First-principles data

With r²SCAN, we obtain for MgNiAl3 (space group Pnma) a K0 of 88 GPa.
With r2SCAN+rVV10, we obtain for Bi3La10Te3 (space group P-62m) a K0 of 57 GPa.
With r2SCAN+U, we obtain for CoCaP2O7 (space group P-1) a K0 of 78 GPa.
With r²SCAN, we obtain for YIrGa2 (space group Cmcm) a K0 of 106 GPa.
Calculations on InSr4O5 (space group I4) with r²SCAN yield a K0 of 90 GPa.
Calculations on HfScCuS4 (space group Imma) with r²SCAN yield a K0 of 86 GPa.
With r²SCAN, we obtain for Lu2Na2B2TeO10 (space group P2_1/c) a K0 of 115 GPa.
With r²SCAN, we obtain for PtCo2Ti2 (space group P4/mbm) a K0 of 190 GPa.
Calculations on NiMo12Si3 (space group Pmmm) with r²SCAN yield a K0 of 265 GPa.
With r²SCAN, we obtain for Ca2NI (space group P6_3/mmc) a K0 of 56 GPa.
With r²SCAN, we obtain for Cu7Si (space group Fm-3m) a K0 of 167 GPa.
With r²SCAN, we obtain for CuHoGe (space group P6_3/mmc) a K0 of 100 GPa.
With r²SCAN, we obtain for nickelskutterudite (NiAs3) (space group Im-3) a K0 of 104 GPa.
With r²SCAN, we obtain for BaTaO2N (space group P4mm) a K0 of 129 GPa.
Calculations on CoSr2O3Cl (space group P2_1/m) with r2SCAN+U yield a K0 of 70 GPa.
With r²SCAN, we obtain for Al20Cr2Yb (space group Fd-3m) a K0 of 91 GPa.
With r²SCAN, we obtain for ScNiZn4 (space group Pmma) a K0 of 102 GPa.
With r²SCAN, we obtain for Sn3Ca (space group Pm-3m) a K0 of 50 GPa.
With r2SCAN+rVV10, we obtain for TiTe5 (space group Cmcm) a K0 of 26 GPa.
With r²SCAN, we obtain for Sn2Ga2S5 (space group Pna2_1) a K0 of 27 GPa.
Calculations on CoFeSb4 (space group P2/m) with r²SCAN yield a K0 of 90 GPa.
Calculations on BiCa3P (space group Pm-3m) with r2SCAN+rVV10 yield a K0 of 41 GPa.
Calculations on KHC4O4F2 (space group Pbcm) with r2SCAN+rVV10 yield a K0 of 24 GPa.
With r²SCAN, we obtain for Mn2Ba3S7 (space group I4/mmm) a K0 of 55 GPa.